Simulation summary

r2SCAN run on Ba2SrTi3O9 (P-3m1) (remark: doubtful: the cell and its end members may not have kept one structure) finished: mixing energy relative to BaTiO3 and SrTiO3 in the Pm-3m structure = 4.656 meV/atom